Q: What does r2SCAN+rVV10 give for the band of the O-H stretch of hydrogen-bonded OH bonded to Hf and Si (one mode per cell) at the reacting site before the step O-HfCl3* + O → O-HfOCl2* + Cl (earlier: HfCl4 binds at O-H and loses Cl as HCl) on α-cristobalite SiO2(101) surface with 4.9 single silanol groups per nm² (supercell cross-section 1.6 nm²) (remark: such values missed their lab check in r2SCAN+rVV10)?
A: The band position (harmonic approximation) is 3537 1/cm and the harmonic freq. (deuterated, H → D) is 2576 1/cm.